Calculated properties

ScInAl2N4 [P2/m]
functional: PBEsol
static εr: 31.8

Ca2Zn2Sb2O [P6_3/mmc]
functional: PBEsol
remark: doubtful
static εr: 23.8

Rb2SeBr4 [I4/mmm], -1% biaxial strain in the (110) plane
functional: PBEsol
static εr: 6.9

SrInO6I [P312], on the lattice of RaInO6I
functional: GAM
static εr: 15.0

Ag2CdZn3Al2S8 [P1]
functional: r²SCAN
static εr: 8.2

Rb3K3Te2F2 [Fmmm]
functional: r²SCAN+D3(BJ)-ATM
static εr: 8.5

BAl3N3P [Amm2]
functional: PBEsol
remark: doubtful
static εr: 10.6

ZnHgTi2O6 [R3], +2.4% uniaxial strain along [0001]
functional: r²SCAN
static εr: 29.5